Pca2₁ ZrO2 with 6.25% Al on cation sites and compensating vacancies on 1.56% of O sites, dopants filling adjacent cation planes perpendicular to the b axis in turn, zero stress, Zr30Al2O63 supercell, homogeneous switching via Pbcm with O atoms crossing the cation planes / HSE06 on r2SCAN+rVV10 geometries / calculated E_g (at the transition state) 4.8 eV
hydroxylated wurtzite ZnO(0001), with 5.6 bridging OH per nm², reaction OH* + MeOH → OMe* + H2O (surface group's replacement), 1.08 nm² cell / RPBE//r2SCAN+rVV10 (remark: not checked against measurements; the polar slab has an unscreened field) / energy of adsorption before reaction, with negative values for bound states -0.25 eV / reaction energy at the most stable site found, from separated reactants to separated products 0.05 eV
a-In–Ga–Zn–O with cation ratio In:Ga:Zn = 3:2:1, O atom (bonded to 1 In and 2 Ga; 3.02 Å from the defect) at interstitial H (charge +1; as a hydroxyl; nearest metals Ga at 2.5 Å, In at 2.6 Å, In at 2.8 Å, In at 3.1 Å and In at 3.3 Å) / LAK on r2SCAN geometries (remark: such values missed their lab check; a learned potential made the glass) / oxygen-17 quadrupolar coupling C_Q 4.84 MHz
non-crystalline In-Ga oxide of metal composition In:Ga = 1:2, In atom (bonded to 5 O and 1 H; to 6 O without the defect; 2.09 Å from the defect) at interstitial H (charge -1; as H on metal; nearest metals Ga at 1.8 Å, In at 2.1 Å, In at 2.4 Å, In at 3.3 Å and Ga at 3.5 Å) / LAK on r2SCAN geometries (remark: such values missed their lab check, which had only other elements; a learned potential made the glass; usually not the lowest form at this charge; includes a lasting rearrangement of the glass) / ¹¹⁵In quadrupolar coupling constant C_Q -229 MHz
first intermediate in Ge–Si bond rupture by aqueous NH2O⁻ attack on a Ge(OH)3–SiH3 cluster representing SiGe, 3 further explicit waters, etchant at 1 mol/L, associative path; at this point: adduct / B3LYP-D4/C-PCM / internuclear distance of the scissile Ge–Si bond to the leaving group 2.392 angstrom
Al3O3N with an amorphous structure, reaction Al-O + NH3 → Al-NH2 + H-O of one molecule with one Al-O bond, at one 1.78 Å bond picked for a low transition state and for a low product, with the attacked Al bonded to 4 O and 1 N, and the leaving O to 3 Al at angles of 131° and 134° to the bond, in the product / r2SCAN+rVV10 (remark: a learned potential made the glass; other bonds change too; the attacked bond doesn't fully break) / attacked-Al Bader charge 2.50 e / net atomic charge of the leaving O from Bader analysis -1.54 e / net Bader charge on the reacting molecule's N -1.66 e / AIM charge on the hydrogen atom being transferred 0.64 e
wurtzite GaN [P63mc], O on N's site next to a vacancy of Ga, net spin 2 μB at charge 0 and 1 μB at charge -1 / DFT-r2SCAN (remark: the spin is unsure; such barriers missed their lab check, and real ones can be far lower) / Marcus electron-capture barrier, q = 0 0.71 eV / classical thermal barrier for hole capture from the 1D configuration-coordinate model, starting charge state -1 0.31 eV / Marcus hole-capture barrier, q = -1 0.26 eV
monoclinic HfO2 [P21/c], interstitial Ni, net spin 1 μB at charge -1 and 0 μB at charge -2 / HISS (remark: one charge is never the lowest (negative U); a lower electronic state was found; such values missed their lab check) / E_opt (vertical), electron photoionization to the conduction band from charge -2 2.56 eV
the fourth intermediate in the aqueous cleavage of the Si-O bond of SiF3-OHf(OH)3 (a cluster model of a silicate of Hf) by water, 3 further explicit waters, in pure water, associative path; at this point: adduct / B3LYP-D4/C-PCM / internuclear distance of the scissile Si–O bond to the leaving group 1.863 angstrom
wurtzite ZnO doped with La (4.17% of cation sites), charge-compensated by cation vacancies (2.08% of cation sites), zero stress, one Zn45La2O48 special quasirandom structure (SQS) / r2SCAN+rVV10 / mean interatomic distance from La to its bonded neighbors 2.347 angstrom
reaction AlH2(iPr-amd)* → AlH2* + iPr-amd* on Al/Cu-terminated η2-CuAl(001) (axes b < c < a), iPr-amd: N,N'-diisopropylacetamidinate / optB88-vdW//rev-vdW-DF2 (remark: the same calculation in rev-vdW-DF2 missed its lab check; the barrier may be too low, as DFT didn't follow the whole path) / activation energy from the adsorbed reactant 0.75 eV / E_TS relative to the gas-phase reactant -1.47 eV
the reaction Si2H6* → SiH3SiH2* + H* on Co/Si-terminated CoSi(100) precovered with 1.9 (EtCp) per nm², 1.56 nm² cell / r2SCAN+rVV10//rev-vdW-DF2 (remark: not checked against measurements; it may split as it lands; the slab's lower magnetic state isn't used) / energy of reaction with all species adsorbed separately -0.59 eV